[r2SCAN+SOC] RuRh2Pd [R-3m]: D(E) averaged from about 0.2 eV below to about 0.2 eV above EF = 0.984 states/eV per atom, avg. Fermi velocity vF = 5.121 10⁵ m/s